When dissociative ionization of gas-phase ReCl4 by electron impact to give ReCl3⁺ + Cl + 2e⁻ is calculated with r2SCAN-D4//ωB97X-D3(BJ) (remark: not checked against measurements), the thermochemical threshold energy at 0 K is 11.51 eV.

We ran harmonic transition-state theory on rev-vdW-DF2 on the reaction Zr(N(CH3)2)2(Cp)* → Zr(N(CH3)2)(Cp)* + N(CH3)2* on Si-terminated ZrSi2(021) (axes c < a < b) (remark: this method missed its lab check on barriers; the barrier may be far too high, as the path may not begin at the reactant's lowest pose) and found that its log10 of the forward rate constant in s⁻¹ (200 °C) is 9.8, its log10 of the forward rate constant in s⁻¹ (300 °C) is 10.4, its log10 of the forward rate constant in s⁻¹ (400 °C) is 10.8 and its log10 of the backward rate constant in s⁻¹ (300 °C, per site at unit coverages) is 2.7.

We ran B2GP-PLYP-D3(BJ)//ωB97X-D3(BJ) on dissociative ionization of gaseous NbI4 into NbI3 + I⁺ + 2 e⁻ by electron impact (remark: not checked against measurements; includes a large, rough spin-orbit shift) and found that its thermochemical threshold energy at 0 K is 13.40 eV.

We ran HSE06 on r2SCAN+rVV10 geometries on a free-standing (001) slab of polar orthorhombic (Pca21) Hf0.5Zr0.5O2 with 6 cation layers (polar axis c, Hf and Zr in alternate planes, at -3% biaxial strain, bare, faces named by its polarization as cut) (remark: not checked against measurements) and found that its energy of the equally strained crystal that it was cut from relative to the bulk monoclinic (P21/c) phase without strain is 161.2 meV per cation.

When Si3H8 adsorbed on the Si/Ti termination of Ti5Si3(0001) is calculated with rev-vdW-DF2 (remark: the program warned about an electronic state), the zero-point energy change on adsorption is 0 eV, the net Bader charge on the adsorbate is -0.90 e, the work function change on adsorption (one adsorbate per 1.44 nm²) is 0.01 eV and the highest harmonic wavenumber of the adsorbate is 2160 cm-1.

We ran r2SCAN+rVV10 on wurtzite Al0.75Sc0.25N alloyed with La at 8.33% of the cation sites ((0001)-oriented film at -3% epitaxial strain, biaxial, one Al32Sc12La4N48 special quasirandom structure, uniform switching through the hexagonal layered (h-BN-type) phase) (remark: not checked against measurements) and found that its switching barrier is 466.9 meV per formula unit, its energy of the reversed state relative to the start, with the dopants left in place is 18.5 meV per formula unit and its spontaneous polarization (half the charge switched along c) is 127.1 μC/cm².

We ran r2SCAN (VASP) on Zr_Au at the (111) intrinsic stacking fault in cubic Au [Fm-3m] and found that its relaxation volume (far from the fault) is 3.6 Å³.

We ran r2SCAN+rVV10 on the reaction Ru(EtCp)(dmpd) → C14H19Ru* + H* (by C-H scission; Ru(EtCp)(dmpd) = (2,4-dimethylpentadienyl)(ethylcyclopentadienyl)ruthenium) on bare Cu(111) (0.88 nm² cell) (remark: crowded by its periodic images) and found that its C-H distance at the transition state (a bond that the reaction breaks) is 1.62 Å, its lower bound on the transition state's imaginary frequency is 891 cm-1 and its zero-point correction to the transition-state energy (relative to the separated reactants) is -0.25 eV.